## CoFe2Hf6N6 (space group Fmmm, #69)
r2SCAN results
calculated energy band gap: 0.00 eV

## AlZnNi4Zr2(10-10) surface (space group P-3m1, #164), t_film = 7.0 Å
PBEsol results
electron work function: 3.87 eV

## Ta6WMo (space group I4/mmm)
EAM (force field) results
remark: without LO-TO splitting
highest-frequency Γ mode without LO–TO splitting: 203 cm^-1

## VTaCu6Te8 (space group P-4m2, #115), v_{Cu}⁰ defect (site 1 of 3), 32-atom cell, μi = μi(pure element)
r2SCAN results
defect formation energy: 0.98 eV

## YLaSbO4I (space group I4/mmm, #139)
PBEsol results
effective mass of electrons: 0.40 m_0

## magnesium peroxide (space group Pa-3, #205), Mn_{Mg} defect, 1/16 substitution
PBEsol+SOC results
total magnetic moment per cell: 4.999 μB
maximum local spin moment: 4.395 μB
max. abs. orbital moment on a single atom: 0.000 μB

## Cs2BaI4 (space group C2/m), (010) surface, 5.1 Å film
SG4 results
remark: doubtful: it includes the strain energy of another functional's geometry
surface energy: 0.09 J m-2

## MgK2GeS4 (space group C2, #5)
rMS-RPBEl results
effective mass of electrons: 1.70 m_0

## Ni3TiSi8 (space group C2/m, #12), Al_{Si} defect (site 2 of 4), 1/24 substitution
r2SCAN+SOC results
remark: doubtful: it includes the strain energy of another functional's geometry
ΔE_sub: -0.81 eV

## Co8Si (space group I4/mmm, #139)
r2SCAN results
density of states within about 0.2 eV of the Fermi energy: 0.663 states/eV per atom
spin polarisation in the vicinity of the Fermi level: -58.69 %
maximum local spin moment: 1.834 μB

## W2Si (space group Fddd, #70), Al_{Si} defect, 1/12 substitution
r2SCAN+SOC results
density of states within about 0.4 eV of the Fermi energy: 0.472 states/eV per atom

## Cr3Si-type PtNb3, Ru_{Nb} defect, 1/24 substitution
r2SCAN results
lattice constant a: 5.156 Å
mean distance between the dopant and its 14 nearest neighbours: 2.976 Å
ΔV/V (per-atom volumes): -0.841 %